{"formula": "monoclinic IrSnS₄", "sg": "C2/m, No. 12", "case": "ultrathin sheet, 4 layers", "xc": "OFR2", "vacuum work function [eV]": 6.12}
{"formula": "(010) monoclinic Au₈CuGe₂ surface", "sg": "C2/m, No. 12", "case": "5.3 Å film", "xc": "HISS", "vacuum work function [eV]": 4.94}
{"formula": "tetragonal Fe₂CrCSn", "sg": "P4/mmm, No. 123", "xc": "PBEsol+DMFT", "largest lasting magnetic moment of any d shell in the paramagnetic regime [μB]": 0.938, "maximum short-time (τ = 0) d-shell moment [μB]": 2.104}
{"formula": "monoclinic CaLaAl₂Si₂", "sg": "C2/m, No. 12", "xc": "HISS", "mean atomic volume [A^3/atom]": 22.6}